DFT results

DFT (PBEsol) run on RuNi in P4/mmm, +3% shear strain between [001] and [100] (remark: without LO-TO splitting) finished: highest zone-center phonon = 251 cm-1